First-principles data

We ran HSE06 hybrid DFT on FePd6Cu [P4/mmm, tetragonal] and found that its DOS near E_F (about ±0.2 eV) is 0.537 states/eV per atom, its near-E_F spin polarization is -67.50 % and its maximum local spin moment is 3.822 μB.

We ran PET-MAD-S 1.6 (machine-learned potential) on Na5HCl4 [I4/mmm, tetragonal] and found that its elastic constant C44 is 13.80 GPa, its polycrystalline Poisson's ratio ν (Hill average) is 0.239, its longitudinal wave speed c_L in a polycrystal is 4.892 km/s, its transverse acoustic velocity v_T in polycrystalline form is 2.865 km/s and its Debye temperature from elastic constants is 342.9 K.